Calculated properties

CoCr₂Pt₉ (P4/mmm) was studied in r2SCAN, where its states at the Fermi level per eV per atom of its element (Cr 3d) equals 1.13, its states at the Fermi level per eV per atom of its element (Co 3d) equals 0.70 and its states at the Fermi level per eV per atom of its element (Pt 5d) equals 0.99. Within r2SCAN, GaMn₂Zr₃ (P4/mmm) is found to have a mean spins with what they induce (Mn) of 2.75 μB. Within r2SCAN, Ag7Zn5 (C2/m) is found to have a reflectance (450 nm) of 71 %, a reflectance (550 nm) of 74 %, a reflectance (633 nm) of 81 % and a reflectance (650 nm) of 83 %. Ni3Zn2Al (P-3m1) was studied in r2SCAN, where its interband ε2 (0.5 eV) equals 24, its interband ε2 (0.75 eV) equals 9.5, its interband ε2 (1 eV) equals 9.4, its interband ε2 (1.25 eV) equals 11, its interband ε2 (1.5 eV) equals 13 and its interband ε2 (2 eV) equals 11. LaWB4 (Pbam) was studied in HSE06, where its computed band gap equals 0.42 eV. Within r2SCAN, Al₂FeNb (P4/mmm) (remark: metallic, and in good metals electrons carry most of the heat) is found to have a bulk over shear modulus of 1.48, a longitudinal sound speed of 6.88 km/s, a transverse sound speed of 4.10 km/s, a mean sound speed of 4.54 km/s, a Debye temperature of 558 K and a minimum lattice thermal conductivity of 1.4 W/(m K). C₁₂H₃₄Cl₂N₂O₂ (P1̄) was studied in r2SCAN+rVV10, where its electrons per atom (filled shells, N 2p) equals 2.5, its band centre from the valence band top (filled shells, N 2p) equals -5.66 eV, its electrons per atom (filled shells, Cl 3p) equals 5.7 and its band centre from the valence band top (filled shells, Cl 3p) equals -0.16 eV. Co₂Sc₂Sn (Cmmm) was studied in r2SCAN, where its site moments (Sc) equals -0.20 μB and its site moments (Co) equals 1.34 μB.